DFT results

| compound | case | method | remark | result |
|---|---|---|---|---|
| dissociation of adsorbed Si₂H₆ into adsorbed SiH₃SiH₂ and H on the Cl-covered, Si-terminated TaSi₂(101̄2) surface (9.2 Cl nm⁻²) | cell cross-section 1.53 nm^2 | harmonic transition-state theory on optB88-vdW//rev-vdW-DF2 | the same calculation in rev-vdW-DF2 missed its lab check on clean surfaces' barriers; the layer has a lower arrangement that the search missed; the surface itself rearranges; counts from the reactant's rearranged layer; the top may be too high, as its layer is in a higher form than the reactant's; may include a further rebuilding of the surface; the layer is metastable; no saddle was found on the path | log10 of the reaction probability per collision from the gas (300 °C, if the layer doesn't block it) -17.7 |
| Si impurity at the fcc Cu Σ9[11̄0](111)/(1̄1̄5) asymmetric tilt grain boundary | one segregated atom for every 1.00 nm² of boundary | RPBE | only its sign in r2SCAN was checked against measurements | Rice-Wang change in the work of separation per solute atom (negative if embrittling) (solute at its most stable site on either fracture surface) -0.09 eV |
| a regular Si-O bond near the interface of SiO2 on Si(001) | 0.7 Å into the amorphous SiO2 from interface 1, total charge 0, reaction: among the atoms of Si-O + HF, a step that breaks F-H and forms Si-F and O-H | RPBE | one path at one site in one model; a more direct path may be much lower; the reactants have a lower arrangement; not checked against measurements | forward barrier 0.86 eV |
| the gas-phase dissociation AsMe2(SiMe3) → AsMe(SiMe3) + CH3 | - | r2SCAN-D4//ωB97X-D3(BJ) | not checked against measurements | bond dissociation energy at 0 K 2.45 eV |
| H–Si(100)(2×1) with one Si–H bond per dimer atom | band of the symmetric C-H stretch of CH3 bonded to C (6 modes per cell) at the reacting site after the step Si-H* + Mo(NtBu)2(NMe2)2 → Si-Mo(NtBu)2(NMe2)* + HNMe2, supercell cross-section 1.2 nm² | PBEsol | the product may have lower forms | mean length of the stretching bonds 1.103 Å |
| aluminum nitride | Li-Li pair (LiAl–LiAl), global-minimum configuration found for each charge state | r²SCAN | the spin is unsure; the pair may not be bound; its two charges lie on unlike sites or axes; not checked against measurements | transition level above valence band (-1/-2) 0.76 eV; pressure coefficient of the transition level's height above the valence band (-1/-2) -10 meV/GPa; pressure coefficient of the transition level's depth below the conduction band (-1/-2) 52 meV/GPa |
| amorphous indium zinc oxide with an atomic In:Zn ratio of 1:2 | Zn atom (bonded to 5 O; 3.35 Å from the defect) at an O vacancy holding one H (charge -1; as H on metal; the missing O was bonded to 3 Zn; nearest metals Zn at 1.7 Å, Zn at 1.7 Å, Zn at 2.8 Å, Zn at 3.1 Å and In at 3.1 Å) | HSE06 on r2SCAN geometries | such values missed their lab check; a learned potential made the glass; it may ionize in a larger cell; metals trap two of the electrons, and in HSE06 such forms are almost never as stable as charge +1; includes a lasting rearrangement of the glass | quadrupole coupling C_Q of ⁶⁷Zn 14.9 MHz |
| an extra Cr atom in hydrogenated amorphous silicon carbonitride (SiCN:H) with 39% H | Fermi level at mid-gap | r2SCAN+rVV10 on r2SCAN geometries | not checked against measurements; the glass is a bond-switching model; no lower charge was tried | most stable charge state 0.00 e |